Simulation summary

According to harmonic transition-state theory on RPBE//rev-vdW-DF2, loss of one H atom from adsorbed CH<sub>2</sub> to the surface, forming CH* and H*, on Si-terminated CoSi<sub>2</sub>(111) has a decadic logarithm of the forward rate coefficient in s⁻¹ at 200 °C of -3.6, a decadic logarithm of the forward rate coefficient in s⁻¹ at 300 °C of -0.7, a decadic logarithm of the forward rate coefficient in s⁻¹ at 400 °C of 1.4 and a log10 of the backward rate constant in site⁻¹ s⁻¹ at 300 °C and unit coverages of 6.4.

At the r2SCAN+rVV10 level, a Zn atom (in CH3Zn; bonded to C, and to 2 O of the surface) of reacted ZnMe2 (split into CH3Zn (on O) and CH3 (on In)) on bare non-crystalline InGaZnO<sub>4</sub> (θ = 0.86 nm⁻²) (remark: one small patch, and a learned potential made the glass; other products may be lower) shows a zinc–carbon bond length of 1.93 Å, a d<sub>min</sub>(Zn_ads–O_surf) of 1.95 Å, a length of the longest bond from zinc to surface oxygen of 2.06 Å and a height along the surface normal, measured from the adsorbate-free slab's topmost heavy atom of -0.4 Å.